Relaxed structures from a DFT study of C2H5 adsorbed on Al-terminated D023-ZrAl3(110)

They can include metastable forms and reference structures, such as a clean host or a free molecule. Learned potentials proposed many of the starting structures, and made any amorphous part.

A slab (Al66C2H5Zr18), relaxed in rev-vdW-DF2 with the first 48 atoms held:
91
Lattice="12.1265 0 0 -0.2084 12.1247 0 0 0 25" pbc="T T F"
Al 6.063 0 6
Al 0.993 1.01 6
Al 8.05 2.021 6
Al 2.979 3.031 6
Al 10.036 4.042 6
Al 4.966 5.052 6
Al -0.104 6.062 6
Al 6.952 7.073 6
Al 1.882 8.083 6
Al 8.938 9.094 6
Al 3.869 10.104 6
Al 10.925 11.114 6
Al 3.529 0.505 7.417
Zr 10.662 1.439 7.417
Zr 5.437 2.602 7.417
Al 0.444 3.537 7.417
Al 7.502 4.546 7.417
Zr 2.508 5.481 7.417
Zr 9.41 6.644 7.417
Al 4.416 7.579 7.417
Al 11.474 8.588 7.417
Zr 6.481 9.523 7.417
Zr 1.256 10.685 7.417
Al 8.389 11.62 7.417
Al 6.063 0 8.834
Al 0.993 1.01 8.834
Al 8.05 2.021 8.834
Al 2.979 3.031 8.834
Al 10.036 4.042 8.834
Al 4.966 5.052 8.834
Al -0.104 6.062 8.834
Al 6.952 7.073 8.834
Al 1.882 8.083 8.834
Al 8.938 9.094 8.834
Al 3.869 10.104 8.834
Al 10.925 11.114 8.834
Zr 3.451 0.581 10.25
Al 10.584 1.516 10.25
Al 5.515 2.525 10.25
Zr 0.522 3.46 10.25
Zr 7.423 4.623 10.25
Al 2.43 5.558 10.25
Al 9.488 6.567 10.25
Zr 4.495 7.502 10.25
Zr 11.396 8.665 10.25
Al 6.403 9.599 10.25
Al 1.334 10.608 10.25
Zr 8.467 11.543 10.25
Al 8.053 2.02 11.585
Al 10.036 4.035 11.588
Al 12.018 6.062 11.584
Al 1.881 8.086 11.585
Al 3.862 10.104 11.588
Al 5.854 12.121 11.584
Al 1.014 1.031 11.744
Al 2.986 3.038 11.681
Al 4.986 5.072 11.722
Al 6.939 7.059 11.72
Al 8.949 9.104 11.72
Al 10.914 11.103 11.711
Zr 10.657 1.43 13.048
Zr 5.458 2.59 13.041
Zr 2.496 5.502 13.041
Zr 9.416 6.624 13.047
Zr 6.462 9.528 13.047
Zr 1.247 10.679 13.046
Al 3.421 0.594 13.42
Al 0.537 3.429 13.425
Al 7.446 4.601 13.421
Al 4.473 7.523 13.421
Al 11.406 8.639 13.409
Al 8.442 11.553 13.408
Al 8.066 2.012 14.235
Al 10.054 4.022 14.239
Al 12.018 6.053 14.232
Al 1.874 8.099 14.235
Al 3.849 10.12 14.239
Al 5.847 12.12 14.233
Al 3.033 3.085 14.459
Al 4.983 5.069 14.537
Al 6.939 7.058 14.536
Al 8.939 9.094 14.525
Al 10.896 11.085 14.51
Al 0.98 0.992 14.79
C 1.19 1.191 16.788
H 2.258 1.071 17.043
H 0.914 2.224 17.063
H 0.416 11.271 17.341
H 11.396 0.295 17.351
C 0.344 0.187 17.579
H 0.457 0.313 18.669

A slab (Al66C2H5Zr18), relaxed in rev-vdW-DF2 with the first 48 atoms held:
91
Lattice="12.1265 0 0 -0.2084 12.1247 0 0 0 25" pbc="T T F"
Al 6.063 0 6
Al 0.993 1.01 6
Al 8.05 2.021 6
Al 2.979 3.031 6
Al 10.036 4.042 6
Al 4.966 5.052 6
Al -0.104 6.062 6
Al 6.952 7.073 6
Al 1.882 8.083 6
Al 8.938 9.094 6
Al 3.869 10.104 6
Al 10.925 11.114 6
Al 3.529 0.505 7.417
Zr 10.662 1.439 7.417
Zr 5.437 2.602 7.417
Al 0.444 3.537 7.417
Al 7.502 4.546 7.417
Zr 2.508 5.481 7.417
Zr 9.41 6.644 7.417
Al 4.416 7.579 7.417
Al 11.474 8.588 7.417
Zr 6.481 9.523 7.417
Zr 1.256 10.685 7.417
Al 8.389 11.62 7.417
Al 6.063 0 8.834
Al 0.993 1.01 8.834
Al 8.05 2.021 8.834
Al 2.979 3.031 8.834
Al 10.036 4.042 8.834
Al 4.966 5.052 8.834
Al -0.104 6.062 8.834
Al 6.952 7.073 8.834
Al 1.882 8.083 8.834
Al 8.938 9.094 8.834
Al 3.869 10.104 8.834
Al 10.925 11.114 8.834
Zr 3.451 0.581 10.25
Al 10.584 1.516 10.25
Al 5.515 2.525 10.25
Zr 0.522 3.46 10.25
Zr 7.423 4.623 10.25
Al 2.43 5.558 10.25
Al 9.488 6.567 10.25
Zr 4.495 7.502 10.25
Zr 11.396 8.665 10.25
Al 6.403 9.599 10.25
Al 1.334 10.608 10.25
Zr 8.467 11.543 10.25
Al 6.062 0.003 11.585
Al 8.044 2.02 11.588
Al 10.035 4.037 11.583
Al -0.102 6.061 11.585
Al 1.883 8.077 11.588
Al 3.864 10.103 11.584
Al 1.004 1.021 11.72
Al 2.968 3.02 11.714
Al 4.987 5.074 11.745
Al 6.959 7.08 11.677
Al 8.958 9.114 11.722
Al 10.912 11.101 11.72
Zr 10.644 1.445 13.047
Zr 5.429 2.595 13.046
Zr 2.502 5.474 13.047
Zr 9.431 6.631 13.042
Zr 6.468 9.543 13.042
Zr 1.262 10.668 13.047
Al 3.461 0.556 13.405
Al 0.498 3.47 13.407
Al 7.393 4.635 13.415
Al 4.506 7.473 13.415
Al 11.418 8.643 13.421
Al 8.445 11.565 13.421
Al 6.056 0.016 14.234
Al 8.031 2.039 14.238
Al 10.029 4.036 14.231
Al -0.089 6.055 14.234
Al 1.898 8.066 14.239
Al 3.864 10.097 14.233
Al 0.996 1.013 14.527
Al 2.954 3.002 14.516
Al 7.008 7.131 14.453
Al 8.956 9.112 14.539
Al 10.911 11.101 14.536
Al 4.938 5.031 14.784
C 5.266 5.284 16.763
H 7.383 4.726 16.881
H 5.41 6.353 16.999
H 6.269 3.373 17.134
H 4.309 5.003 17.242
C 6.416 4.447 17.333
H 6.518 4.569 18.424

A slab (Al66C2H5Zr18), relaxed in rev-vdW-DF2 with the first 48 atoms held:
91
Lattice="12.1265 0 0 -0.2084 12.1247 0 0 0 25" pbc="T T F"
Al 6.063 0 6
Al 0.993 1.01 6
Al 8.05 2.021 6
Al 2.979 3.031 6
Al 10.036 4.042 6
Al 4.966 5.052 6
Al -0.104 6.062 6
Al 6.952 7.073 6
Al 1.882 8.083 6
Al 8.938 9.094 6
Al 3.869 10.104 6
Al 10.925 11.114 6
Al 3.529 0.505 7.417
Zr 10.662 1.439 7.417
Zr 5.437 2.602 7.417
Al 0.444 3.537 7.417
Al 7.502 4.546 7.417
Zr 2.508 5.481 7.417
Zr 9.41 6.644 7.417
Al 4.416 7.579 7.417
Al 11.474 8.588 7.417
Zr 6.481 9.523 7.417
Zr 1.256 10.685 7.417
Al 8.389 11.62 7.417
Al 6.063 0 8.834
Al 0.993 1.01 8.834
Al 8.05 2.021 8.834
Al 2.979 3.031 8.834
Al 10.036 4.042 8.834
Al 4.966 5.052 8.834
Al -0.104 6.062 8.834
Al 6.952 7.073 8.834
Al 1.882 8.083 8.834
Al 8.938 9.094 8.834
Al 3.869 10.104 8.834
Al 10.925 11.114 8.834
Zr 3.451 0.581 10.25
Al 10.584 1.516 10.25
Al 5.515 2.525 10.25
Zr 0.522 3.46 10.25
Zr 7.423 4.623 10.25
Al 2.43 5.558 10.25
Al 9.488 6.567 10.25
Zr 4.495 7.502 10.25
Zr 11.396 8.665 10.25
Al 6.403 9.599 10.25
Al 1.334 10.608 10.25
Zr 8.467 11.543 10.25
Al 6.062 0.003 11.585
Al 8.044 2.021 11.588
Al 10.035 4.037 11.584
Al -0.101 6.061 11.585
Al 1.882 8.077 11.588
Al 3.864 10.103 11.583
Al 1.004 1.021 11.719
Al 2.969 3.02 11.714
Al 4.987 5.074 11.745
Al 6.959 7.08 11.677
Al 8.959 9.114 11.722
Al 10.912 11.101 11.72
Zr 10.645 1.445 13.047
Zr 5.431 2.596 13.047
Zr 2.502 5.474 13.046
Zr 9.431 6.631 13.042
Zr 6.468 9.543 13.042
Zr 1.262 10.668 13.047
Al 3.461 0.558 13.407
Al 0.497 3.47 13.405
Al 7.395 4.634 13.414
Al 4.508 7.472 13.415
Al 11.419 8.643 13.421
Al 8.446 11.565 13.421
Al 6.056 0.016 14.234
Al 8.033 2.037 14.239
Al 10.029 4.037 14.233
Al -0.088 6.055 14.234
Al 1.901 8.065 14.238
Al 3.864 10.097 14.231
Al 0.996 1.014 14.527
Al 2.952 3.006 14.516
Al 7.009 7.129 14.453
Al 8.957 9.112 14.539
Al 10.912 11.101 14.536
Al 4.946 5.023 14.783
C 5.2 5.355 16.762
H 4.625 7.468 16.879
H 6.269 5.507 16.994
H 3.282 6.344 17.137
H 4.928 4.397 17.242
C 4.356 6.499 17.333
H 4.481 6.603 18.424

A slab (Al66C2H5Zr18), relaxed in rev-vdW-DF2 with the first 48 atoms held:
91
Lattice="12.1265 0 0 -0.2084 12.1247 0 0 0 25" pbc="T T F"
Al 6.063 0 6
Al 0.993 1.01 6
Al 8.05 2.021 6
Al 2.979 3.031 6
Al 10.036 4.042 6
Al 4.966 5.052 6
Al -0.104 6.062 6
Al 6.952 7.073 6
Al 1.882 8.083 6
Al 8.938 9.094 6
Al 3.869 10.104 6
Al 10.925 11.114 6
Al 3.529 0.505 7.417
Zr 10.662 1.439 7.417
Zr 5.437 2.602 7.417
Al 0.444 3.537 7.417
Al 7.502 4.546 7.417
Zr 2.508 5.481 7.417
Zr 9.41 6.644 7.417
Al 4.416 7.579 7.417
Al 11.474 8.588 7.417
Zr 6.481 9.523 7.417
Zr 1.256 10.685 7.417
Al 8.389 11.62 7.417
Al 6.063 0 8.834
Al 0.993 1.01 8.834
Al 8.05 2.021 8.834
Al 2.979 3.031 8.834
Al 10.036 4.042 8.834
Al 4.966 5.052 8.834
Al -0.104 6.062 8.834
Al 6.952 7.073 8.834
Al 1.882 8.083 8.834
Al 8.938 9.094 8.834
Al 3.869 10.104 8.834
Al 10.925 11.114 8.834
Zr 3.451 0.581 10.25
Al 10.584 1.516 10.25
Al 5.515 2.525 10.25
Zr 0.522 3.46 10.25
Zr 7.423 4.623 10.25
Al 2.43 5.558 10.25
Al 9.488 6.567 10.25
Zr 4.495 7.502 10.25
Zr 11.396 8.665 10.25
Al 6.403 9.599 10.25
Al 1.334 10.608 10.25
Zr 8.467 11.543 10.25
Al 8.045 2.02 11.584
Al 10.034 4.044 11.585
Al 12.016 6.062 11.588
Al 1.881 8.079 11.583
Al 3.871 10.103 11.585
Al 5.855 12.119 11.588
Al 1.013 1.031 11.722
Al 2.966 3.018 11.72
Al 4.976 5.062 11.72
Al 6.941 7.062 11.714
Al 8.96 9.115 11.745
Al 10.932 11.121 11.677
Zr 10.649 1.46 13.042
Zr 5.443 2.585 13.047
Zr 2.49 5.487 13.047
Zr 9.402 6.637 13.046
Zr 6.475 9.516 13.047
Zr 1.277 10.672 13.042
Al 3.472 0.56 13.421
Al 0.5 3.482 13.421
Al 7.434 4.598 13.405
Al 4.471 7.512 13.407
Al 11.366 8.677 13.415
Al 8.478 11.515 13.414
Al 8.045 2.014 14.233
Al 10.028 4.058 14.234
Al 12.003 6.081 14.238
Al 1.875 8.078 14.231
Al 3.884 10.097 14.234
Al 5.871 12.108 14.239
Al 1.011 1.029 14.539
Al 2.966 3.018 14.536
Al 4.969 5.055 14.527
Al 6.927 7.044 14.516
Al 10.98 11.172 14.453
Al 8.91 9.073 14.783
C 9.238 9.332 16.762
H 11.355 8.776 16.882
H 9.381 10.402 16.994
H 10.243 7.422 17.137
H 8.281 9.052 17.241
C 10.388 8.497 17.334
H 10.49 8.623 18.425

A slab (Al66C2H5Zr18), relaxed in rev-vdW-DF2 with the first 48 atoms held:
91
Lattice="12.1265 0 0 -0.2084 12.1247 0 0 0 25" pbc="T T F"
Al 6.063 0 6
Al 0.993 1.01 6
Al 8.05 2.021 6
Al 2.979 3.031 6
Al 10.036 4.042 6
Al 4.966 5.052 6
Al -0.104 6.062 6
Al 6.952 7.073 6
Al 1.882 8.083 6
Al 8.938 9.094 6
Al 3.869 10.104 6
Al 10.925 11.114 6
Al 3.529 0.505 7.417
Zr 10.662 1.439 7.417
Zr 5.437 2.602 7.417
Al 0.444 3.537 7.417
Al 7.502 4.546 7.417
Zr 2.508 5.481 7.417
Zr 9.41 6.644 7.417
Al 4.416 7.579 7.417
Al 11.474 8.588 7.417
Zr 6.481 9.523 7.417
Zr 1.256 10.685 7.417
Al 8.389 11.62 7.417
Al 6.063 0 8.834
Al 0.993 1.01 8.834
Al 8.05 2.021 8.834
Al 2.979 3.031 8.834
Al 10.036 4.042 8.834
Al 4.966 5.052 8.834
Al -0.104 6.062 8.834
Al 6.952 7.073 8.834
Al 1.882 8.083 8.834
Al 8.938 9.094 8.834
Al 3.869 10.104 8.834
Al 10.925 11.114 8.834
Zr 3.451 0.581 10.25
Al 10.584 1.516 10.25
Al 5.515 2.525 10.25
Zr 0.522 3.46 10.25
Zr 7.423 4.623 10.25
Al 2.43 5.558 10.25
Al 9.488 6.567 10.25
Zr 4.495 7.502 10.25
Zr 11.396 8.665 10.25
Al 6.403 9.599 10.25
Al 1.334 10.608 10.25
Zr 8.467 11.543 10.25
Al 6.062 0.003 11.585
Al 8.043 2.019 11.587
Al 10.036 4.038 11.584
Al -0.101 6.061 11.585
Al 1.881 8.077 11.589
Al 3.865 10.105 11.583
Al 1.003 1.021 11.719
Al 2.968 3.02 11.713
Al 4.986 5.072 11.744
Al 6.96 7.08 11.678
Al 8.959 9.114 11.722
Al 10.912 11.102 11.719
Zr 10.643 1.446 13.046
Zr 5.428 2.596 13.048
Zr 2.502 5.473 13.046
Zr 9.431 6.632 13.041
Zr 6.469 9.543 13.039
Zr 1.262 10.667 13.046
Al 3.461 0.554 13.404
Al 0.496 3.47 13.406
Al 7.391 4.64 13.435
Al 4.511 7.47 13.431
Al 11.417 8.644 13.419
Al 8.446 11.565 13.418
Al 6.056 0.014 14.233
Al 8.032 2.038 14.237
Al 10.026 4.038 14.232
Al -0.089 6.055 14.233
Al 1.899 8.065 14.239
Al 3.865 10.094 14.231
Al 0.995 1.012 14.526
Al 2.95 2.997 14.511
Al 7.011 7.134 14.461
Al 8.955 9.113 14.536
Al 10.911 11.101 14.534
Al 4.94 5.029 14.795
C 5.158 5.229 16.79
H 6.9 6.551 16.967
H 5.334 7.404 17.017
H 5.687 4.32 17.129
H 4.135 5.161 17.202
C 5.852 6.481 17.327
H 5.916 6.499 18.428
